When the recoil ejection of O from the surface of fluorinated cubic bixbyite In2O3(111) with 3.4 bridging F/nm² (momentum imparted along the outward normal to O lying 0.63 Å below the uppermost atom and held to the surface by 3 O-In bonds, 1.78 nm² surface cell at 0 K) is calculated with DFT-r2SCAN, the mean length of its O-In bonds to the surface (before the kick) is 2.13 Å, the Bader charge of the kicked O (before the kick) is -1.21 e and the mean Bader charge of the In bonded to it (before the kick) is 1.93 e.